Relaxed structures from a DFT study of a Si dangling bond (backed by three O) near the interface of SiO2 on Si0.5Ge0.5(001) strained to Si

They can include metastable forms and reference structures, such as a clean host or a free molecule. Learned potentials proposed many of the starting structures, and made any amorphous part.

A reaction's end (Ge44H9NO69Si89), relaxed in r2SCAN:
212
Lattice="10.8886 0 0 0 10.8886 0 0.5626 0.159 30.5215" pbc="T T T"
O 8.375 2.679 0.249
O 2.867 8.163 0.151
Si 4.39 4.148 0.635
Si 1.688 7.1 0.604
Si 3.939 9.325 0.633
Si 1.327 1.231 0.693
Si 9.149 9.116 0.737
Si 7.28 1.554 0.761
Si 9.451 3.788 0.834
Si 7.509 7.361 0.757
Si 2.792 5.396 1.871
Ge 5.625 8.23 1.942
Si 8.318 5.503 1.991
Ge 0.139 8.247 1.976
Si 2.816 10.884 2.008
Ge 5.719 2.807 2.051
Si 8.277 10.827 2.11
Ge 0.104 2.622 2.162
Ge 4.205 6.766 3.304
Ge 4.222 1.393 3.363
Si 1.529 4.076 3.389
Ge 9.714 6.797 3.429
Si 1.493 9.564 3.438
Si 7.024 4.168 3.47
Si 6.882 9.556 3.482
Ge 9.617 1.267 3.556
Si 2.878 8.178 4.742
Si 2.887 2.767 4.789
Ge 0.171 5.394 4.847
Ge 5.557 5.438 4.83
Si 8.307 8.195 4.795
Si 8.321 2.769 4.853
Ge 0.143 10.816 4.932
Ge 5.535 10.899 4.87
Ge 1.549 1.386 6.227
Ge 6.965 1.397 6.246
Si 4.195 4.086 6.235
Ge 1.57 6.815 6.21
Ge 6.974 6.827 6.223
Si 4.157 9.511 6.219
Si 9.664 4.069 6.258
Si 9.612 9.487 6.272
Si 2.87 5.424 7.641
Si 8.3 5.41 7.619
Ge 0.15 8.168 7.638
Ge 5.578 8.215 7.635
Si 2.84 10.854 7.627
Si 8.29 10.867 7.644
Ge 0.16 2.746 7.667
Ge 5.585 2.774 7.655
Ge 4.182 1.358 9.014
Ge 9.651 6.767 9.03
Si 1.511 9.527 9.045
Ge 9.636 1.348 9.066
Si 1.549 4.084 9.054
Si 6.984 4.096 9.058
Ge 4.205 6.809 9.059
Si 6.951 9.55 9.054
Si 2.889 2.745 10.445
Si 2.854 8.208 10.45
Si 8.302 8.17 10.394
Ge 5.553 10.893 10.448
Si 8.305 2.754 10.47
Ge 5.604 5.418 10.472
Ge 11.034 5.383 10.453
Ge 11.025 10.84 10.476
Ge 1.54 6.779 11.846
Si 9.598 9.479 11.82
Ge 1.563 1.356 11.851
Ge 6.916 1.403 11.876
Si 4.223 4.07 11.868
Si 9.664 4.065 11.881
Ge 7.009 6.815 11.866
Si 4.17 9.57 11.854
Ge 10.96 8.114 13.213
Ge 5.586 8.244 13.195
Si 8.221 10.804 13.175
Ge 11.07 2.725 13.259
Si 2.91 5.411 13.255
Si 8.342 5.413 13.284
Si 2.866 10.886 13.32
Ge 5.562 2.792 13.376
Ge 9.609 1.246 14.503
Ge 4.271 6.849 14.621
Si 1.463 9.441 14.556
Si 1.592 4.069 14.651
Si 7.024 4.145 14.742
Si 6.911 9.536 14.669
Ge 4.173 1.389 14.824
Ge 9.642 6.771 14.761
Si 10.936 10.714 15.86
Si 8.378 2.655 15.966
Si 2.81 8.166 15.968
Ge 11.128 5.372 16.092
Ge 5.816 5.704 16.117
Si 8.257 8.227 16.075
Si 3.021 2.986 16.217
Ge 5.616 10.88 16.181
O 1.081 0.865 16.594
Si 10.084 3.593 17.253
Si 7.318 1.159 17.417
Si 4.235 4.59 17.352
Si 1.837 6.57 17.381
Si 3.98 9.597 17.373
Si 9.433 9.742 17.356
Si 0.81 1.986 17.732
O 2.301 2.645 17.711
Ge 6.937 7.179 17.772
O 3.074 5.626 17.906
O 8.417 10.924 17.91
H 3.062 10.552 18.056
O 5.018 3.958 18.634
H 9.658 3.984 18.608
O 6.817 1.997 18.727
O 1.118 7.2 18.7
O 9.996 8.948 18.68
Si 5.347 8.551 18.904
O 0.359 1.197 19.073
Si 6.333 3.397 19.379
O 7.554 4.471 19.406
O 9.6 6.391 19.434
Si 10.637 7.648 19.418
Si 8.017 6.023 19.64
O 5.971 9.835 19.746
O 4.769 7.527 20.062
Si 10.955 1.205 20.658
O 5.879 3.113 20.888
O 11.032 8.101 20.916
O 9.365 1.147 21.023
O 0.692 2.569 21.227
O 7.762 6.328 21.23
Si 5.675 10.403 21.24
O 4.69 0.789 21.289
O 0.727 10.736 21.272
O 3.282 2.947 21.489
Si 4.746 2.344 21.735
Si 4.586 7.677 21.67
O 1.652 4.976 21.829
Si 10.952 9.384 21.888
O 7.072 10.88 21.876
Si 1.822 3.364 22.049
O 3.06 7.29 22.035
O 4.954 9.208 22.073
Si 8.627 0.232 22.151
O 9.384 9.689 22.187
O 5.555 6.689 22.495
Si 7.053 6.119 22.681
Si 2.35 6.06 22.809
O 7.013 4.559 23.136
O 5.218 2.543 23.273
O 0.828 9.046 23.256
O 8.777 0.945 23.59
O 1.591 2.943 23.592
O 3.499 5.241 23.607
O 1.309 6.593 23.916
O 7.774 6.965 23.861
Si 6.219 3.516 24.1
H 2.041 3.424 24.297
H 1.597 10.924 24.307
Si 0.708 7.987 24.473
H 10.909 0.191 24.581
O 10.061 7.748 24.839
O 7.217 2.572 24.942
N 0.929 0.347 25.002
Si 8.097 1.221 25.028
H 1.031 1.352 25.026
O 5.362 4.38 25.168
Si 3.947 5.145 25.151
Si 8.606 7.219 25.229
O 7.194 10.816 25.442
O 2.767 4.245 25.821
O 4.075 6.601 25.813
O 1.504 8.502 25.756
O 8.72 5.811 26.042
O 9.311 1.485 26.059
O 7.951 8.369 26.172
O 5.434 8.852 26.228
Si 6.883 9.562 26.434
H 2.991 10.541 26.419
O 0.749 2.786 26.691
Si 4.544 7.679 26.935
Si 2.175 9.434 26.905
Si 2.059 3.619 27.135
Si 10.166 2.264 27.183
O 9.347 3.621 27.547
Si 8.982 5.204 27.523
O 3.253 8.382 27.597
O 3.141 2.651 27.842
O 5.323 4.171 27.927
O 6.934 10.181 27.938
O 5.429 6.852 28.023
O 1.09 9.925 28.01
O 1.687 4.837 28.118
O 5.396 1.465 28.245
O 10.212 6.05 28.19
O 10.397 1.2 28.385
O 7.625 5.391 28.373
Si 4.595 2.841 28.521
Si 6.036 5.472 28.611
Si 6.17 0.247 28.999
Si 11.06 10.752 29.047
Si 0.604 5.566 29.068
O 9.936 9.759 29.683
O 1.39 6.765 29.809
H 7.763 7.295 29.849
O 5.107 10.232 29.827
O 7.254 0.938 29.972
O 4.45 3.136 30.109
O 10.928 4.481 30.116
H 2.456 2.314 30.235
O 5.75 5.405 30.213
O 1.024 0.302 30.349

A reaction's end (Ge44H9NO69Si89), relaxed in r2SCAN:
212
Lattice="10.8886 0 0 0 10.8886 0 0.5626 0.159 30.5215" pbc="T T T"
O 2.903 8.176 0.128
O 8.408 2.701 0.263
Si 4.404 4.171 0.624
Si 1.717 7.112 0.578
Si 3.99 9.316 0.649
Si 1.307 1.231 0.671
Si 7.315 1.569 0.758
Si 7.508 7.357 0.779
Si 9.14 9.116 0.751
Si 9.473 3.812 0.858
Si 2.807 5.41 1.868
Ge 5.734 2.817 2.035
Si 8.326 5.51 2.014
Ge 0.154 8.248 1.956
Ge 5.637 8.219 1.985
Si 2.823 10.891 1.976
Si 8.285 10.835 2.122
Ge 0.122 2.626 2.17
Ge 4.228 1.401 3.344
Ge 4.211 6.759 3.326
Si 1.546 4.085 3.39
Ge 9.733 6.809 3.433
Si 1.509 9.567 3.42
Si 7.031 4.165 3.477
Si 6.895 9.565 3.499
Ge 9.631 1.273 3.564
Si 2.884 8.185 4.745
Si 2.904 2.773 4.787
Ge 5.567 5.432 4.845
Si 8.325 8.204 4.804
Si 8.331 2.77 4.86
Ge 0.184 5.399 4.85
Ge 0.162 10.815 4.928
Ge 5.535 10.911 4.87
Ge 1.564 1.39 6.225
Si 4.206 4.084 6.247
Ge 1.579 6.821 6.217
Ge 6.988 6.831 6.226
Si 4.165 9.519 6.221
Ge 6.972 1.401 6.252
Si 9.675 4.074 6.261
Si 9.63 9.493 6.281
Si 2.88 5.428 7.647
Si 8.312 5.413 7.625
Ge 0.162 8.171 7.649
Ge 5.588 8.22 7.635
Si 2.849 10.859 7.632
Si 8.301 10.872 7.648
Ge 0.172 2.748 7.668
Ge 5.596 2.775 7.668
Ge 4.192 1.359 9.024
Ge 9.66 6.769 9.039
Ge 9.646 1.354 9.07
Si 1.558 4.086 9.06
Si 6.996 4.1 9.067
Ge 4.217 6.814 9.064
Si 1.523 9.532 9.054
Si 6.961 9.553 9.058
Si 8.31 8.173 10.401
Si 2.898 2.748 10.453
Si 8.317 2.758 10.479
Ge 5.614 5.423 10.479
Ge 11.043 5.384 10.463
Si 2.866 8.212 10.459
Ge 11.034 10.846 10.483
Ge 5.563 10.892 10.456
Si 9.607 9.482 11.824
Ge 1.572 1.361 11.862
Ge 6.925 1.405 11.881
Si 4.232 4.076 11.874
Si 9.675 4.068 11.894
Ge 1.551 6.782 11.854
Ge 7.018 6.818 11.877
Si 4.182 9.572 11.867
Ge 10.967 8.116 13.219
Ge 5.596 8.245 13.212
Si 8.23 10.805 13.181
Ge 11.081 2.728 13.276
Si 2.919 5.413 13.265
Si 8.351 5.417 13.296
Si 2.874 10.889 13.331
Ge 5.572 2.797 13.379
Ge 9.615 1.244 14.511
Ge 4.278 6.849 14.636
Si 1.467 9.441 14.563
Si 1.603 4.075 14.668
Si 6.929 9.537 14.682
Ge 4.183 1.399 14.829
Si 7.032 4.146 14.752
Ge 9.653 6.776 14.774
Si 10.943 10.714 15.872
Si 8.389 2.656 15.974
Si 2.809 8.166 15.978
Ge 11.138 5.38 16.11
Ge 5.824 5.703 16.131
Si 8.277 8.232 16.097
Si 3.033 2.991 16.233
Ge 5.631 10.891 16.179
O 1.09 0.886 16.574
Si 10.091 3.598 17.266
Si 7.33 1.163 17.427
Si 4.242 4.597 17.374
Si 1.838 6.58 17.412
Si 3.989 9.61 17.355
Si 9.452 9.746 17.389
Si 0.818 1.986 17.733
O 2.31 2.643 17.724
Ge 6.954 7.171 17.787
O 3.077 5.631 17.923
O 8.424 10.925 17.926
H 3.078 10.56 18.053
H 9.653 3.989 18.617
O 6.823 2.006 18.73
O 5.025 3.973 18.659
O 1.123 7.204 18.736
O 10.009 8.958 18.722
Si 5.34 8.547 18.88
O 0.363 1.164 19.053
Si 6.334 3.394 19.403
O 7.555 4.471 19.455
O 9.607 6.407 19.486
Si 10.65 7.662 19.47
Si 8.024 6.024 19.676
O 5.959 9.818 19.742
O 4.712 7.525 20.009
Si 10.944 1.188 20.636
O 5.864 3.072 20.9
O 9.348 1.12 20.976
O 11.054 8.116 20.971
O 0.673 2.559 21.192
Si 5.662 10.365 21.242
O 4.672 0.748 21.31
O 7.762 6.334 21.266
O 0.731 10.744 21.282
O 3.269 2.92 21.502
Si 4.536 7.639 21.618
Si 4.729 2.306 21.748
O 1.605 4.924 21.867
Si 10.964 9.411 21.938
O 7.061 10.84 21.871
O 3.008 7.258 21.985
Si 8.615 0.23 22.129
Si 1.799 3.311 22.061
O 4.944 9.152 22.058
O 9.387 9.699 22.205
O 5.479 6.599 22.404
Si 6.98 6.082 22.672
Si 2.315 6.042 22.796
O 6.983 4.519 23.12
O 5.206 2.497 23.288
O 0.823 9.124 23.338
O 8.752 1.004 23.535
O 1.566 2.811 23.581
O 3.47 5.234 23.594
O 1.295 6.614 23.899
O 7.57 6.94 23.913
Si 6.2 3.488 24.106
H 1.976 3.291 24.31
Si 0.609 7.966 24.451
O 9.932 7.684 24.592
Si 8.118 1.229 24.996
O 7.209 2.568 24.967
Si 3.923 5.14 25.132
O 5.334 4.366 25.156
Si 8.536 7.197 25.184
O 7.23 10.808 25.405
H 2.156 0.457 25.545
H 3.615 10.553 25.566
O 2.738 4.254 25.809
O 4.067 6.61 25.776
O 1.194 8.378 25.881
O 9.354 1.474 26.009
O 8.733 5.813 26.018
N 2.733 10.681 26.038
O 7.975 8.365 26.169
O 5.456 8.87 26.203
Si 6.917 9.569 26.414
O 0.79 2.7 26.686
Si 4.542 7.698 26.885
Si 2.036 9.374 26.854
Si 2.066 3.595 27.123
Si 10.174 2.26 27.155
O 9.378 3.636 27.506
Si 8.994 5.218 27.503
O 3.236 8.447 27.48
O 3.188 2.672 27.818
O 5.358 4.176 27.92
O 6.974 10.203 27.907
O 5.398 6.866 27.995
O 0.984 9.925 27.967
O 1.657 4.797 28.108
O 10.218 6.06 28.185
O 5.44 1.473 28.282
O 7.631 5.423 28.345
O 10.344 1.202 28.376
H 3.112 0.412 28.477
Si 4.628 2.85 28.523
Si 6.041 5.496 28.591
Si 6.242 0.253 29.006
Si 11 10.755 29.045
Si 0.613 5.575 29.06
H 3.162 10.905 29.099
O 9.89 9.755 29.691
O 1.441 6.773 29.766
O 7.343 0.961 29.944
H 7.756 7.296 29.872
O 5.267 10.187 29.878
O 4.446 3.162 30.105
O 10.94 4.53 30.146
H 2.424 2.316 30.207
O 5.753 5.431 30.194
O 0.954 0.317 30.352

A reaction's end (Ge44H9NO69Si89), relaxed in r2SCAN:
212
Lattice="10.8886 0 0 0 10.8886 0 0.5626 0.159 30.5215" pbc="T T T"
O 2.857 8.148 0.14
O 8.375 2.653 0.261
Si 4.384 4.135 0.637
Si 1.684 7.075 0.591
Si 3.93 9.309 0.626
Si 1.301 1.224 0.708
Si 7.276 1.53 0.773
Si 9.441 3.772 0.844
Si 7.486 7.335 0.772
Si 9.114 9.093 0.767
Si 2.791 5.388 1.876
Si 8.304 5.483 2.001
Ge 0.128 8.222 1.964
Ge 5.609 8.221 1.951
Si 2.803 10.867 2
Ge 5.71 2.788 2.051
Si 8.267 10.813 2.136
Ge 0.105 2.629 2.178
Ge 4.197 6.756 3.313
Ge 4.208 1.377 3.361
Si 1.527 4.078 3.403
Ge 9.705 6.782 3.431
Si 1.482 9.543 3.43
Si 7.012 4.149 3.476
Si 6.866 9.544 3.495
Ge 9.619 1.26 3.563
Si 2.869 8.169 4.746
Si 2.883 2.758 4.792
Ge 5.551 5.427 4.835
Si 8.3 8.184 4.798
Si 8.317 2.757 4.858
Ge 0.164 5.39 4.857
Ge 0.142 10.802 4.931
Ge 5.52 10.892 4.878
Ge 1.545 1.376 6.228
Ge 6.958 1.388 6.25
Si 4.19 4.077 6.24
Ge 1.563 6.811 6.218
Ge 6.969 6.817 6.226
Si 4.146 9.503 6.224
Si 9.658 4.061 6.262
Si 9.607 9.478 6.274
Si 2.866 5.417 7.644
Si 8.297 5.403 7.624
Ge 0.145 8.165 7.645
Ge 5.573 8.208 7.636
Si 2.835 10.849 7.632
Si 8.286 10.86 7.645
Ge 0.157 2.738 7.668
Ge 5.582 2.769 7.66
Ge 4.179 1.353 9.018
Ge 9.646 6.762 9.034
Ge 9.631 1.344 9.067
Si 1.545 4.077 9.056
Si 6.981 4.092 9.063
Ge 4.202 6.804 9.061
Si 1.506 9.525 9.05
Si 6.946 9.544 9.055
Si 2.886 2.742 10.448
Si 8.299 8.168 10.397
Ge 5.552 10.89 10.45
Si 8.304 2.752 10.472
Ge 5.602 5.416 10.475
Ge 11.032 5.38 10.455
Si 2.854 8.207 10.452
Ge 11.022 10.841 10.48
Ge 1.541 6.778 11.845
Si 9.595 9.479 11.82
Ge 1.56 1.356 11.856
Ge 6.915 1.401 11.876
Si 4.221 4.069 11.869
Si 9.663 4.064 11.884
Ge 7.007 6.814 11.87
Si 4.169 9.57 11.856
Ge 10.961 8.116 13.21
Ge 5.588 8.247 13.199
Si 8.222 10.806 13.178
Ge 11.069 2.727 13.265
Si 2.911 5.413 13.254
Si 8.343 5.414 13.286
Si 2.866 10.887 13.323
Ge 5.564 2.793 13.374
Ge 9.607 1.248 14.508
Ge 4.271 6.851 14.621
Si 1.46 9.443 14.555
Si 1.593 4.076 14.652
Si 7.024 4.146 14.743
Si 6.915 9.541 14.674
Ge 4.175 1.392 14.824
Ge 9.647 6.776 14.759
Si 10.94 10.72 15.864
Si 8.377 2.658 15.972
Si 2.806 8.167 15.964
Ge 11.132 5.383 16.094
Ge 5.823 5.712 16.114
Si 8.273 8.236 16.074
Si 3.027 2.996 16.212
Ge 5.619 10.886 16.184
O 1.09 0.877 16.583
Si 10.088 3.603 17.249
Si 4.241 4.6 17.347
Si 7.321 1.163 17.428
Si 1.839 6.577 17.39
Si 3.982 9.594 17.363
Si 9.444 9.75 17.367
Si 0.817 2 17.721
O 2.309 2.655 17.706
Ge 6.962 7.177 17.765
O 3.079 5.632 17.906
O 8.421 10.927 17.917
H 3.069 10.541 18.064
O 5.029 3.963 18.622
H 9.669 3.993 18.607
O 6.822 2 18.741
O 1.129 7.206 18.714
O 10.009 8.957 18.691
Si 5.364 8.548 18.877
O 0.359 1.212 19.059
Si 6.34 3.409 19.379
O 7.567 4.477 19.402
Si 10.655 7.666 19.441
O 9.616 6.41 19.466
Si 8.032 6.028 19.648
O 5.978 9.852 19.698
O 4.805 7.525 20.043
Si 10.95 1.252 20.643
O 5.869 3.147 20.888
O 11.067 8.138 20.933
O 9.357 1.208 20.997
O 4.669 0.822 21.216
O 0.699 2.621 21.187
O 7.763 6.319 21.238
Si 5.666 10.44 21.179
O 0.71 10.785 21.274
O 3.279 3.001 21.525
Si 4.604 7.692 21.647
Si 4.737 2.362 21.724
O 7.046 10.948 21.821
O 1.606 5 21.937
Si 10.921 9.437 21.885
O 3.079 7.289 22.001
O 4.951 9.239 22.015
Si 8.606 0.269 22.098
Si 1.804 3.38 22.08
O 9.333 9.711 22.082
O 5.568 6.726 22.501
Si 7.053 6.124 22.688
Si 2.371 6.105 22.846
O 6.997 4.565 23.149
H 3.19 10.425 23.099
O 5.246 2.509 23.259
O 0.733 9.168 23.3
O 8.768 0.938 23.552
O 1.549 2.847 23.585
O 3.516 5.255 23.617
O 7.781 6.963 23.866
H 2.436 0.617 24.045
O 1.419 6.741 23.976
N 3.161 10.796 24.04
Si 6.229 3.493 24.102
H 4.04 0.391 24.185
H 1.963 3.298 24.331
Si 0.704 8.094 24.502
O 10.079 7.703 24.841
O 7.242 2.555 24.939
Si 8.116 1.194 25.001
O 5.35 4.325 25.177
Si 3.944 5.109 25.16
Si 8.618 7.205 25.233
O 7.198 10.798 25.421
O 2.751 4.207 25.806
O 4.079 6.556 25.844
O 1.388 8.697 25.812
O 9.345 1.421 26.025
O 8.707 5.794 26.042
O 7.974 8.363 26.176
O 5.452 8.826 26.223
Si 6.896 9.549 26.425
H 2.854 10.673 26.611
O 0.783 2.67 26.662
Si 4.564 7.657 26.93
Si 2.168 9.452 27.011
Si 2.056 3.555 27.115
Si 10.181 2.215 27.152
O 9.383 3.591 27.499
Si 8.986 5.17 27.511
O 3.265 8.369 27.579
O 3.155 2.615 27.829
O 5.313 4.161 27.932
O 6.937 10.177 27.926
O 5.45 6.841 28.029
O 1.649 4.761 28.099
O 1.074 9.867 28.143
O 10.209 6.021 28.186
O 5.412 1.459 28.263
O 10.378 1.163 28.375
O 7.633 5.334 28.375
Si 4.595 2.827 28.527
Si 6.045 5.452 28.615
Si 6.177 0.228 29.002
Si 0.599 5.523 29.058
Si 11.004 10.736 29.107
O 9.86 9.752 29.713
O 1.414 6.715 29.785
O 5.108 10.206 29.817
H 7.75 7.274 29.861
O 7.259 0.903 29.987
O 4.424 3.13 30.113
O 10.914 4.462 30.123
H 2.425 2.254 30.198
O 5.754 5.385 30.217
O 0.912 0.313 30.433

A reaction's end (Ge44H9NO69Si89), relaxed in r2SCAN:
212
Lattice="10.8886 0 0 0 10.8886 0 0.5626 0.159 30.5215" pbc="T T T"
O 2.872 8.164 0.139
O 8.389 2.671 0.251
Si 4.393 4.156 0.623
Si 1.694 7.097 0.591
Si 3.943 9.326 0.628
Si 1.315 1.246 0.713
Si 9.147 9.104 0.734
Si 7.289 1.546 0.752
Si 9.452 3.791 0.84
Si 7.505 7.355 0.758
Si 2.801 5.403 1.869
Ge 5.627 8.235 1.945
Ge 5.722 2.804 2.035
Si 8.313 5.501 1.996
Ge 0.141 8.239 1.967
Si 2.813 10.882 2.002
Si 8.285 10.823 2.105
Ge 0.117 2.651 2.178
Ge 4.21 6.769 3.306
Ge 4.222 1.394 3.355
Si 1.54 4.095 3.403
Ge 9.716 6.795 3.429
Si 1.493 9.558 3.432
Ge 9.627 1.269 3.549
Si 7.021 4.161 3.468
Si 6.888 9.56 3.482
Si 2.881 8.179 4.743
Si 2.895 2.77 4.79
Si 8.326 2.766 4.849
Ge 5.56 5.436 4.831
Si 8.311 8.197 4.795
Ge 0.175 5.404 4.856
Ge 0.148 10.816 4.928
Ge 5.537 10.904 4.867
Ge 1.554 1.387 6.225
Ge 6.969 1.398 6.247
Si 4.2 4.087 6.24
Ge 1.574 6.822 6.218
Ge 6.979 6.827 6.222
Si 4.161 9.515 6.218
Si 9.667 4.069 6.257
Si 9.617 9.489 6.274
Si 2.874 5.425 7.645
Si 8.304 5.41 7.621
Ge 0.154 8.174 7.645
Ge 5.582 8.216 7.634
Si 2.844 10.856 7.628
Si 8.293 10.869 7.646
Ge 0.164 2.746 7.667
Ge 5.591 2.776 7.659
Ge 4.186 1.36 9.017
Ge 9.654 6.768 9.034
Ge 9.64 1.35 9.068
Si 1.552 4.084 9.057
Si 6.989 4.098 9.063
Ge 4.21 6.811 9.062
Si 1.516 9.532 9.051
Si 6.953 9.55 9.055
Si 2.892 2.746 10.449
Si 8.304 8.171 10.398
Si 8.311 2.756 10.475
Ge 5.608 5.42 10.476
Ge 11.037 5.384 10.458
Si 2.86 8.211 10.455
Ge 11.029 10.845 10.482
Ge 5.556 10.893 10.451
Ge 1.545 6.78 11.849
Si 9.601 9.48 11.822
Ge 1.567 1.36 11.859
Ge 6.919 1.404 11.879
Si 4.226 4.072 11.872
Si 9.668 4.067 11.889
Ge 7.012 6.816 11.874
Si 4.175 9.573 11.861
Ge 10.963 8.115 13.216
Ge 5.591 8.246 13.206
Si 8.225 10.805 13.178
Ge 11.074 2.728 13.272
Si 2.913 5.413 13.26
Si 8.346 5.415 13.292
Si 2.869 10.888 13.328
Ge 5.567 2.794 13.378
Ge 9.61 1.245 14.509
Ge 4.272 6.85 14.63
Si 1.463 9.441 14.561
Si 1.597 4.075 14.662
Si 7.027 4.146 14.749
Si 6.922 9.537 14.678
Ge 4.178 1.394 14.829
Ge 9.649 6.775 14.769
Si 10.94 10.716 15.868
Si 8.382 2.655 15.974
Si 2.806 8.165 15.975
Ge 11.133 5.38 16.107
Ge 5.82 5.706 16.124
Si 8.273 8.233 16.089
Si 3.027 2.991 16.226
Ge 5.623 10.883 16.183
O 1.09 0.881 16.574
Si 10.089 3.596 17.26
Si 7.323 1.159 17.426
Si 4.238 4.598 17.364
Si 1.835 6.578 17.407
Si 3.985 9.598 17.366
Si 9.448 9.746 17.382
Si 0.815 1.986 17.729
O 2.307 2.644 17.719
Ge 6.952 7.174 17.778
O 3.075 5.632 17.918
O 8.42 10.923 17.922
H 3.072 10.549 18.06
O 5.024 3.967 18.643
H 9.662 3.987 18.616
O 6.816 1.998 18.732
O 1.124 7.206 18.732
O 10.007 8.957 18.712
Si 5.348 8.545 18.893
O 0.356 1.171 19.052
Si 6.334 3.396 19.39
O 7.559 4.467 19.423
O 9.609 6.409 19.479
Si 10.65 7.665 19.464
Si 8.026 6.02 19.654
O 5.956 9.834 19.738
O 4.76 7.52 20.043
Si 10.942 1.212 20.637
O 5.864 3.098 20.893
O 9.348 1.151 20.983
O 11.056 8.128 20.962
O 0.676 2.593 21.168
O 7.749 6.319 21.241
Si 5.655 10.398 21.232
O 4.659 0.778 21.286
O 0.719 10.764 21.284
O 3.265 2.963 21.491
Si 4.72 2.335 21.733
Si 4.568 7.662 21.65
O 1.598 4.963 21.885
Si 10.948 9.424 21.926
O 7.051 10.885 21.858
O 3.04 7.273 22.006
Si 8.61 0.246 22.121
Si 1.792 3.344 22.053
O 4.944 9.191 22.061
O 9.366 9.703 22.169
O 5.524 6.659 22.473
Si 7.018 6.088 22.674
Si 2.329 6.066 22.817
O 6.989 4.525 23.123
O 5.195 2.514 23.274
O 0.79 9.143 23.332
O 8.758 0.985 23.543
O 1.544 2.823 23.56
O 3.48 5.237 23.599
O 1.333 6.663 23.932
O 7.712 6.927 23.872
Si 6.202 3.487 24.098
H 1.976 3.249 24.307
Si 0.664 8.023 24.493
O 10.013 7.705 24.78
Si 8.116 1.215 25
O 7.192 2.543 24.954
Si 3.935 5.135 25.137
O 5.347 4.363 25.159
Si 8.575 7.17 25.216
H 3.151 10.744 25.235
O 7.252 10.782 25.423
O 2.758 4.241 25.814
O 4.071 6.596 25.793
O 1.364 8.52 25.843
O 9.344 1.498 26.01
O 8.726 5.765 26.026
O 7.918 8.297 26.185
O 5.441 8.854 26.185
N 2.74 10.798 26.153
Si 6.899 9.54 26.415
H 9.982 10.211 26.454
H 3.09 0.697 26.674
O 0.778 2.74 26.67
H 9.863 9.545 26.752
Si 4.561 7.68 26.897
Si 2.149 9.43 26.934
Si 2.065 3.598 27.12
Si 10.19 2.248 27.156
O 9.377 3.602 27.548
Si 8.995 5.181 27.515
O 3.276 8.402 27.553
O 3.167 2.63 27.811
O 5.336 4.169 27.916
O 6.931 10.168 27.918
O 5.444 6.852 27.99
O 1.688 4.793 28.126
O 5.407 1.462 28.245
O 10.227 6.037 28.171
O 1.216 9.936 28.163
O 10.414 1.169 28.35
O 7.638 5.378 28.366
Si 4.611 2.843 28.515
Si 6.048 5.475 28.594
Si 6.185 0.237 28.99
Si 0.612 5.553 29.061
Si 11.062 10.754 29.087
O 9.933 9.735 29.672
O 1.411 6.754 29.788
O 5.12 10.229 29.822
H 7.758 7.286 29.851
O 7.275 0.928 29.956
O 4.439 3.147 30.098
O 10.925 4.492 30.124
H 2.449 2.27 30.202
O 5.748 5.412 30.194
O 0.91 0.35 30.44
